Computed values

[r2SCAN] Ba2GaSbO6 (Fm-3m): rms displacement along one axis at 298 K (Ba) = 0.067 Å, rms displacement along one axis at 298 K (Ga) = 0.064 Å, rms displacement along one axis at 298 K (Sb) = 0.050 Å, rms displacement along one axis at 298 K (O) = 0.079 Å
[r2SCAN and HSE06] ZrCuSiAs-type LaMnAsO: static dielectric constant = 19.5
[r2SCAN+rVV10] SrYAgTe3 (Pnma, no. 62), at 300 kelvin: lattice thermal conductivity (a) = 0.75 W/(m K), lattice thermal conductivity (b) = 1.8 W/(m K), lattice thermal conductivity (c) = 0.84 W/(m K)
[r2SCAN] ilmenite-type calcium stannate, at 300 kelvin: lattice thermal conductivity (a) = 14 W/(m K), lattice thermal conductivity (b) = 14 W/(m K), lattice thermal conductivity (c) = 9.5 W/(m K) [experiment: CaSnO3 (Pnma): thermal conductivity 0.0327 W/(cm K), or 3.27 W/(m K) (318.7 K, specimen density 5.08 g/cm3, 0.57% water absorption), thermal conductivity 0.03 W/(cm K), or 3 W/(m K) (337.4 K, specimen density 5.08 g/cm3, 0.57% water absorption, second run)]
[r2SCAN] NbN2F5 (Imm2, no. 44) (remark: signs depend on the cell's orientation): second-harmonic coefficient (d33) = 0.85 pm/V, second-harmonic coefficient (d31) = -0.33 pm/V, second-harmonic coefficient (d32) = -0.31 pm/V
[r2SCAN+rVV10] LiBaSb (P63/mmc, no. 194), at 300 kelvin: lattice thermal conductivity (a) = 3.9 W/(m K), lattice thermal conductivity (b) = 3.9 W/(m K), lattice thermal conductivity (c) = 3.5 W/(m K)
[r2SCAN] LiOsF6 (R-3, no. 148), at 300 kelvin: frequency below which heat is carried (50%) = 39 cm-1, frequency below which heat is carried (90%) = 218 cm-1
[r2SCAN] BaCa2In6O12 (P-6, no. 174): largest Pockels coefficient = 0.27 pm/V, largest n3r = 2.35 pm/V, largest n3r over the permittivity along the field = 0.14 pm/V